First-principles data

- β-silicon nitride, Si–Si complex (Si_N–Si_N), charge 0, on the N site with 3 Si at 1.73 Å, atom: N with 3 Si at 1.76 Å, 3.1 Å from the defect: HSE06 ΔSCF on r²SCAN geometries (remark: such values missed their lab check) core-level N 1s binding-energy shift (relative to the same site in the perfect crystal) 0.35 eV, core-level N 1s binding-energy shift (relative to the mean over N's sites in the perfect crystal) 0.05 eV
- AlN (aluminum nitride), Ga at the Al position (Ga_Al), charge 0, atom: N with 3 Al at 1.88 to 1.89 Å and 1 Ga at 1.94 Å, 1.9 Å from the defect: r²SCAN ΔSCF (remark: such values missed their lab check) core-level N 1s binding-energy shift (relative to the perfect crystal) 0.05 eV, initial-state part of the N 1s shift (relative to the perfect crystal) 0.18 eV, final-state (screening) part of the N 1s shift (relative to the perfect crystal) -0.13 eV
- Si (silicon), Ge–N complex (Ge_Si–Nᵢ), charge -1, atom: N with 2 Si at 1.64 Å, part of the defect: PBEsol ΔSCF on r²SCAN geometries (remark: such values missed their lab check; one k-point can split like atoms by about 0.3 eV) core-level N 1s binding-energy shift (relative to N on Si's site at charge -1) -2.20 eV
- dried a-SiO₂ with strained, exposed Si atoms and 1.4 free OH groups per nm², N atom (bonded to 2 C and Si, and to Si of the surface) of intact adsorbed trimethyl(pyrrolidino)silane, θ = 0.69 nm⁻²: r²SCAN ΔSCF on r²SCAN+rVV10 geometries (remark: not checked against measurements; one small patch, and a learned potential made the glass; the surface is metastable, as it has a lower form) core-level N 1s binding-energy shift (relative to N bonded to 2 C and Si in gaseous SiMe3(NC4H8)) 2.56 eV, initial-state part of the N 1s shift (relative to N bonded to 2 C and Si in gaseous SiMe3(NC4H8)) 3.61 eV, final-state (screening) part of the N 1s shift (relative to N bonded to 2 C and Si in gaseous SiMe3(NC4H8)) -1.05 eV
- hydroxylated m-HfO₂(-111) slab with 2.3 singly coordinated and 2.3 bridge-bonded OH groups per nm² of surface, N atom (in C9H24HfN3O3; bonded to 2 C and Hf) of the adsorbed product of the step O-Hf(NEtMe)3* + O3 → O-Hf(NEtMe)2(NMeCHMe-OOOH)* (earlier: Hf(NEtMe)4 binds at O-H and loses NEtMe as HNEtMe), θ = 0.76 nm⁻²: r²SCAN ΔSCF on r²SCAN+rVV10 geometries (remark: not checked against measurements; the product may have lower forms) core-level N 1s binding-energy shift (relative to N bonded to 2 C and Hf in gaseous Hf(NEtMe)4) -0.10 eV, initial-state part of the N 1s shift (relative to N bonded to 2 C and Hf in gaseous Hf(NEtMe)4) 0.73 eV, final-state (screening) part of the N 1s shift (relative to N bonded to 2 C and Hf in gaseous Hf(NEtMe)4) -0.83 eV
- GaN (gallium nitride), Ge–H complex (Ge_Ga–Hᵢ), charge 0, atom: N with 3 Ga at 1.98 Å and 1 Ge at 2.02 Å, 2.0 Å from the defect: r²SCAN ΔSCF (remark: such values missed their lab check) core-level N 1s binding-energy shift (relative to the perfect crystal) 0.19 eV, initial-state part of the N 1s shift (relative to the perfect crystal) 0.34 eV, final-state (screening) part of the N 1s shift (relative to the perfect crystal) -0.15 eV
- amorphous Al₂O₃ surface at a coverage of 7.2 F atoms per nm², N atom (bonded to 2 C and Si; one of 2 alike) of intact adsorbed SiH(NMe2)3, θ = 0.90 nm⁻²: PBEsol ΔSCF on r²SCAN+rVV10 geometries (remark: not checked against measurements; one small patch, and a learned potential made the glass; the surface is metastable, as it has a lower form) core-level N 1s binding-energy shift (relative to N bonded to 2 C and Si in gaseous SiH(NMe2)3) 1.16 eV
- pristine TiN (100) facet, N atom (in C2H6N; bonded to 2 C, and to Ti of the surface) of reacted Sn(NMe2)4 (split into C6H18N3Sn (on Ti) and C2H6N (on Ti)), θ = 0.86 nm⁻²: r²SCAN ΔSCF on r²SCAN+rVV10 geometries (remark: not checked against measurements; other products may be lower) core-level N 1s binding-energy shift (relative to N bonded to 2 C and Sn in gaseous Sn(NMe2)4, after adding the adsorbate-free surface's work function) -2.85 eV, initial-state part of the N 1s shift (relative to N bonded to 2 C and Sn in gaseous Sn(NMe2)4, after adding the adsorbate-free surface's work function) -0.81 eV, final-state (screening) part of the N 1s shift (relative to N bonded to 2 C and Sn in gaseous Sn(NMe2)4, after adding the adsorbate-free surface's work function) -2.04 eV